formula & symmetry & method & mean Li-site bond distance (CN = 8) [Å] \\
\hline
Ag1 H2 Li1 O2 & Pm, monoclinic & DFT (PBEsol) & 2.329 \\
PtLi3Sn4 & P2/m & DFT (PBEsol) & 2.818 \\